First-principles data

Within Boltzmann equation in r2SCAN+rVV10, SrGa4Se7 in Pmn21 is found to have a proportion of κL due to wave-like phonon tunnelling at 300 K (Boltzmann equation, r2SCAN) of 15.55 %, a highest-to-lowest directional ratio of lattice thermal conductivity κl at 300 K obtained by solving the BTE with r2SCAN force constants of 2.05, a worst-direction phonon thermal conductivity kph at 300 K (Boltzmann transport, r2SCAN) of 0.59 W/(m·K), an average phonon linewidth-to-frequency ratio at 300 K from the Boltzmann transport equation with r2SCAN of 2.08 %, an orientation-averaged phonon thermal conductivity at 300 K from r²SCAN Boltzmann transport calculations of 0.97 W/(m·K) and an average lattice thermal conductivity at 300 K for a grain size of 20 nm (r2SCAN+rVV10) of 0.574 W/(m·K).

Within r²SCAN, the CrB-type YCo (010) surface is found to have a surface formation energy of 0.8 J/m².

Ni3WO6 in R-3 was studied in r2SCAN+U, where its calculated density equals 7.04 g/cm³ and its formation energy ΔEcp relative to the most competing phases equals 126 meV atom⁻¹.

Sc2Fe3Al in R-3m was studied in GGA-PBEsol, where its largest phonon-limited transport spin polarisation along any direction equals 0.00 %, its absolute value of the average spin polarisation of the phonon-limited current equals 0.00 % and its phonon-limited electrical resistivity at 300 K in the lowest-resistivity direction equals 49.64 micro-ohm cm.

Ba4OF6 in P42/nmc (temperature: 300, mass of: F, mass: 127.6) was studied in Boltzmann equation in r2SCAN, with F's mass set to 127.6, where its coherence fraction κC/(κP + κC) at 300 K from r2SCAN BTE calculations with one element's mass modified equals 10.92 %, its four-phonon contribution to the total scattering rate of heat-carrying phonons at 300 K with one element's mass modified (BTE, r2SCAN) equals 7.7 %, its Λ50 at 300 K (phonon BTE, r2SCAN, mass of one element changed) equals 27.0 nm, its κL along a at 300 K (BTE, r2SCAN, one element's mass modified) equals 1.87 W/(m·K), its r2SCAN lattice thermal conductivity κ_lat in the b direction at 300 K from the Boltzmann transport equation with one element's mass altered equals 1.87 W/(m·K) and its κL along c at 300 K (r2SCAN BTE, mass of one atomic species changed) equals 1.86 W/(m·K).

Lu2MgO4 in Cmcm was studied in r²SCAN, where its calculated density equals 8.39 g/cm³, its formation energy ΔEcp relative to the most competing phases equals 219 meV atom⁻¹ and its cohesive energy (E_coh) equals 6.49 eV/atom.

Within r²SCAN, the LuZrGe4 (102) surface in Amm2 is found to have a surface formation energy of 1.1 J/m².

Within DD-r2SCANH with spin-orbit coupling, ZnBe2S3 in Fdd2 is found to have a bandgap difference (lowest direct − fundamental, DD-r2SCANH) of 0.00 eV.

Within AMSET without the carriers' screening of phonons (r2SCAN's bands fitted to HSE06's, with spin-orbit coupling), chalcopyrite CuGaSe2 in I-42d (temperature: 300, bands: hse06, carriers: electrons, doping: 19) is found to have a μn at 300 K from AMSET of 1222 cm2/V·s, an electron drift mobility along the second-best axis at T = 300 K from AMSET of 1181 cm2/V·s, a POP share of the total electron scattering rate at 300 K (pure crystal) of 95 %, an inverse electron lifetime due to polar phonons in the impurity-free crystal at 300 K of 11.0 per ps, an AMSET-calculated mobility at 300 K for an electron concentration of 10¹⁹ cm⁻³ of 441 cm2/V·s and an electrical conductivity at an electron concentration of 10¹⁹ cm⁻³ and 300 K (AMSET) of 706 S/cm. In the lab, CuGaSe2 (I-42d) shows an electron mobility of 150 cm²/(V s) (single crystal, 5e+16 carriers per cm³, n-type, Ge-implanted, annealed at 400 C with Zn).

Within anisotropic Eliashberg theory in r2SCAN, La4P2Cl3 in P-3m1 is found to have an anisotropic Eliashberg Tc (r2SCAN, with any spin-orbit correction) of 1.2 K.

Within r²SCAN, CaPd5Ge in P4/mmm is found to have a heat of formation of -0.5 eV/atom.

Within Boltzmann equation in PET-OMat, on a structure that the potential relaxed and DFT didn't, Mn3Ga4P6O24 in P-1 (temperature: 300) is found to have an orientationally averaged κph at T = 300 K from the BTE with MLIP force constants of 1.32 W/(m·K), a κL along the highest-κL direction (BTE, MLIP, 300 K) of 1.71 W/(m·K), a lattice contribution to the thermal conductivity at 300 K, minimized over direction (Boltzmann equation, ML interatomic potential) of 0.96 W/(m·K), a ratio of largest to smallest principal lattice thermal conductivity at 300 K from the phonon Boltzmann equation with a machine-learnt potential of 1.78, an orientation-averaged phonon thermal conductivity at 300 K excluding phonon-isotope scattering (BTE with MLIP force constants) of 1.32 W/(m·K) and an average phonon linewidth as a percentage of frequency at 300 K from a BTE calculation with a machine learning potential (MLP) of 3.73 %.

the LaNb3O9 (31-1) surface in C2/m was studied in r2SCAN+rVV10, where its surface formation energy equals 1.1 J/m².

GaZr4Se8 in F-43m was studied in r2SCAN+rVV10, where its calculated density equals 5.61 g/cm³, its formation energy ΔEcp relative to the most competing phases equals 53 meV atom⁻¹, its cohesive energy (E_coh) equals 5.13 eV/atom and its density of states at the Fermi energy equals 0.39 per eV per atom.

HfNb3C4 in R-3m was studied in r2SCAN, at 300 K with vibrations, where its r2SCAN volume at 300 K including vibrational effects equals 11.63 A^3/atom.

Within HSE, Na2(O2)Br in C2/c is found to have a theoretical direct gap Eg^dir of 2.65 eV.

Within r²SCAN, Sr3Ga2O6 in I4/mmm is found to have a calculated density of 5.53 g/cm³, a formation energy ΔEcp relative to the most competing phases of 16 meV atom⁻¹ and a cohesive energy (E_coh) of 5.20 eV/atom.

Within HSE, ordered ZnSiAs0.5P1.5 in C2 is found to have a theoretical band gap Eg of 1.9 eV.

Sr9Ni7O21 in R-3c was studied in r2SCAN+U, where its B0 equals 117 GPa.

Within r2SCAN, with independent particles, Hf2NbC3 in P-3m1 is found to have a film extinction coefficient at 248 nm of 2.57 and a 248 nm refractive index (RI) of the film of 2.66.

Within r²SCAN, K2LiInAs2 in Cmce is found to have a heat of formation of -0.7 eV/atom.

Within r2SCANh, scheelite calcium wolframate is found to have a theoretical direct gap Eg^dir of 5.53 eV, a calculated density of 6.16 g/cm³ and a formation energy ΔEcp relative to the most competing phases of -138 meV atom⁻¹. In experiments on it, the density is 6 g/cm³ (scheelite, specific gravity of mineral).

Ho6BiO12 in R-3 was studied in r²SCAN (remark: 4f moments left out), where its total magnetic moment per atom equals 0.1 μB per atom.

Within HSE, ordered CdGeSb1.5P0.5 in C2 is found to have a theoretical band gap Eg of 0.4 eV.